Calculated properties

PET-OMat-S (machine-learned potential) gives CoNi₂Pd₂ (space group R3m) a heat of formation of 0.07 eV/atom. rSCAN predicts that MgCdSSe (space group R3m) (remark: doubtful: it includes the strain energy of another functional's geometry) has a heat of formation of -1.09 eV/atom. PET-OMat-S (machine-learned potential) gives MgZn3S3Se (space group P3m1) a heat of formation of -0.93 eV/atom. DFT-PBE gives CoGa4 (space group Im-3m) a heat of formation of -0.12 eV/atom. DFT-PBEsol predicts that aluminum antimonate (AlSbO₄) (space group P3₁21) (remark: doubtful: it includes the strain energy of another functional's geometry) has a heat of formation of -1.93 eV/atom. DFT (LDA) predicts that Zn₂PBr (space group P6̄m2) (remark: doubtful: it includes the strain energy of another functional's geometry) has a heat of formation of 0.10 eV/atom. DFT (LDA) gives ordered In₀.₅Al₀.₅N (space group R3̄m) (remark: doubtful: it includes the strain energy of another functional's geometry) a heat of formation of -0.87 eV/atom. RPBE predicts that Sr₂HfRuO₆ (space group I4/m) has a heat of formation of -2.53 eV/atom. MACE-MPA-0 (machine-learned potential) predicts that PbSiO₄ (space group P2₁) has a heat of formation of -1.85 eV/atom. DFT-PBEsol gives GeSc2S2Te2 (space group I-4m2) a heat of formation of -0.99 eV/atom. DFT-PBEsol predicts that BaPbSn₂O₆ (space group P4/mmm) has a heat of formation of -1.88 eV/atom. DFT-PBE predicts that Mg₂HgO₃ (space group Immm) has a heat of formation of -1.74 eV/atom. DFT (LDA) predicts that Fe₂CoPd (space group P4/mmm) (remark: doubtful: it includes the strain energy of another functional's geometry) has a heat of formation of 0.09 eV/atom. DFT-PBE gives HfZrGe2O8 (space group I-4m2) a heat of formation of -2.57 eV/atom. PET-MAD-S 1.6 (machine-learned potential) gives ordered InAs₀.₅Sb₀.₅ (space group P3m1) a heat of formation of -0.27 eV/atom. DFT-PBE predicts that 6H-SiC (space group P63mc) (started as P63mc (form 1)) has a heat of formation of -0.27 eV/atom. Measurements on it find a formation enthalpy of -65.2 kJ/mol (6H, 298 K). SevenNet-0 (machine-learned potential) gives KNbSe3 (space group R3m) a heat of formation of -0.80 eV/atom. PBE+U gives SrCoSi₂O₆ (space group C2/c) a heat of formation of -2.93 eV/atom. PBE+D3 gives ordered AlP₀.₅As₀.₅ (space group R3m) (remark: doubtful: it includes the strain energy of another functional's geometry) a heat of formation of -0.56 eV/atom. MACE-MPA-0 (machine-learned potential) gives Co₂CuNi (space group Cmmm) a heat of formation of 0.10 eV/atom. PET-OMat-S (machine-learned potential) gives BaPtBi (space group P2₁3) a heat of formation of -0.71 eV/atom. PBE+U gives Mg₂CoZn₂O₅ (space group R3̄m) a heat of formation of -2.13 eV/atom. DFT-PBEsol gives YScN₂ (space group P4/mmm) a heat of formation of -1.87 eV/atom. PBE+D3(BJ) predicts that Cd₂AsCl (space group R3m) has a heat of formation of -0.33 eV/atom.